Simulation summary

Within GGA-PBEsol, the point defect N$_{\mathrm{O}}$ (2-fold site) in CrO$_3$Zr [Pnma, orthorhombic] (4.17% N) (remark: not the ground state) is found to have a computed energy gap between occupied and unoccupied states of 0.000 eV.
Within DFT-LDA, AsB [P6$_3$/mmc, hexagonal] is found to have a computed energy gap between occupied and unoccupied states of 0.000 eV.